Calculated properties

| crystal | space group | functional | calculated band gap [eV] |
|---|---|---|---|
| CuHg2GaS4 | Ama2 | BEEF-vdW | 0.0 |